First-principles data

crystal	symmetry	case	method	remark	result
CuAl5	Cmmm	(100) surface, 7.9 Å film	LDA	-	density of states within about 0.2 eV of the Fermi level 0.405 states/eV per atom
ZnAg$_{3}$ (111)	Pm$\bar{3}$m, no. 221	6.9 Å thick layer	PBE	doubtful	density of states within about 0.2 eV of the Fermi level 0.339 states/eV per atom
2H-tantalum disulfide	-	nanosheet, 2-layer stack	r²SCAN+D3(BJ)-ATM	-	density of states within about 0.2 eV of the Fermi level 0.727 states/eV per atom
MoTaCN (11$\bar{2}$0)	P3m1, no. 156	8.8 Å thick layer	r2SCAN	doubtful	density of states within about 0.2 eV of the Fermi level 0.336 states/eV per atom
zinc-blende GaBi	F-43m	(110) surface, 17.9 Å film	PBEsol	doubtful	density of states within about 0.2 eV of the Fermi level 0.056 states/eV per atom
Al$_{3}$Cu	P4/mmm, no. 123	-	PBEsol	doubtful: the k-mesh, or the interpolation on it, may be too coarse	density of states within about 0.2 eV of the Fermi level 0.293 states/eV per atom
CoRh (001)	C2/m, no. 12	11.8 Å thick layer	r2SCAN	-	density of states within about 0.2 eV of the Fermi level 0.993 states/eV per atom; spin polarisation near the Fermi level -51.55 %; largest spin moment on one atom 2.205 μB
PtSnSe$_{4}$	C2/m, no. 12	-	PBE	-	density of states within about 0.2 eV of the Fermi level 0.119 states/eV per atom
TaP$_{4}$ (001)	C2/c, no. 15	5.5 Å thick layer	PBEsol	-	density of states within about 0.2 eV of the Fermi level 0.339 states/eV per atom
GeSSe	P2/m, no. 10	nanosheet, 3-layer stack	PBEsol	doubtful	density of states within about 0.2 eV of the Fermi level 0.146 states/eV per atom
RhLaSi$_{3}$	I4mm, no. 107	-	PBE	-	density of states within about 0.2 eV of the Fermi level 0.355 states/eV per atom
CuBi (11$\bar{2}$0)	P6$_{3}$/mmc, no. 194	8.8 Å thick layer	PBE	-	density of states within about 0.2 eV of the Fermi level 0.334 states/eV per atom
gold (111)	-	4.7 Å thick layer	PBEsol	-	density of states within about 0.2 eV of the Fermi level 0.312 states/eV per atom
Ni$_{2}$LaGe$_{2}$ (100)	I4/mmm, no. 139	6.2 Å thick layer	PBEsol	doubtful	density of states within about 0.2 eV of the Fermi level 0.722 states/eV per atom
CuZrHf	I4mm, no. 107	-	PBE	-	density of states within about 0.2 eV of the Fermi level 0.536 states/eV per atom; mean Fermi velocity 4.068 10⁵ m/s
MgAu2Al	P63/mmc	(10-10) surface, 7.6 Å film	PBE	doubtful	density of states within about 0.2 eV of the Fermi level 0.386 states/eV per atom